Crystal  System  Method  Remark  Result
amorphous InZnO_x (In/Zn = 1/3)  no defects introduced  DFT-r2SCAN  such values missed their lab check, which had only other elements; a learned potential made the glass  mean size of the quadrupole coupling C_Q of ¹¹⁵In (mean over 7 quenched samples) 189 MHz; mean size of the quadrupole coupling C_Q of ¹¹⁵In (lowest of 7 quenched samples) 179 MHz; mean size of the quadrupole coupling C_Q of ¹¹⁵In (highest of 7 quenched samples) 200 MHz; scatter (1σ) of the mean size of the quadrupole coupling C_Q of ¹¹⁵In (over 7 quenched samples) 8 MHz
amorphous In-Ga-Zn oxide (In:Ga:Zn = 5:1:6)  defect-free  HSE06 on r²SCAN geometries  such values missed their lab check, which had only other elements; a learned potential made the glass  mean size of the quadrupole coupling C_Q of ¹¹⁵In (mean over 7 quenched samples) 207 MHz; mean size of the quadrupole coupling C_Q of ¹¹⁵In (lowest of 7 quenched samples) 193 MHz; mean size of the quadrupole coupling C_Q of ¹¹⁵In (highest of 7 quenched samples) 232 MHz; scatter (1σ) of the mean size of the quadrupole coupling C_Q of ¹¹⁵In (over 7 quenched samples) 13 MHz
amorphous In-Ga-Zn-O (In:Ga:Zn = 2:3:1)  24 In atoms, quenched structure 5, no defects  DFT-r2SCAN  such values missed their lab check, which had only other elements; a learned potential made the glass  mean size of the quadrupole coupling C_Q of ¹¹⁵In (over all) 198 MHz; mean size of the quadrupole coupling C_Q of ¹¹⁵In (over the 8 bonded to 5 O) 201 MHz; mean size of the quadrupole coupling C_Q of ¹¹⁵In (over the 16 bonded to 6 O) 197 MHz